Simulation summary

RhYBC (space group P4/nmm), nitrogen incorporated on the carbon sublattice (N_C), 1 in 8 / r2SCAN+D3(BJ)-ATM / density of states within about 0.4 eV of the Fermi level 0.362 states/eV per atom
V2ZrHfS8 (space group C2/m) / r2SCAN+D3(BJ) / density of states within about 0.4 eV of the Fermi level 0.401 states/eV per atom / spin polarisation near the Fermi level 85.11 % / largest spin moment on one atom 1.198 μB